Simulation summary

compound	symmetry	theory	remark	formation energy referenced to the Pm-3m phases of Ni<sub>3</sub>Fe and Pt<sub>3</sub>Fe [meV atom⁻¹]
tetragonal FePt<sub>2</sub>Ni	P4/mmm, tetragonal	TM	doubtful: it includes the strain energy of another functional's geometry	-48.00